compound & space group & theory & SOC-included electronic gap at the HSE06 level [eV] & E_inv (HSE06, negative for inverted bands) [eV] & topological energy gap from the HSE06 hybrid functional [eV] \\
\hline
PbSb2Te4 & R-3m & HSE06 with spin-orbit coupling & 0.18 & -0.19 & 0.18 \\